HfZrTiGeO<sub>8</sub> (I-4, tetragonal), neutral hydrogen interstitial (H<sub>i</sub>), simulation box of 24 atoms
functional: PBEsol
remark: doubtful
net spin magnetic moment per cell: 0.999 μB
maximum atom-resolved spin moment: 0.416 μB

monoclinic WO<sub>3</sub> (P2<sub>1</sub>/c, monoclinic), neutral vacancy on the oxygen sublattice (V<sub>O</sub>) (site 3 of 6), simulation box of 32 atoms
functional: HSE06
remark: doubtful
net spin magnetic moment per cell: 0.490 μB
maximum atom-resolved spin moment: 0.085 μB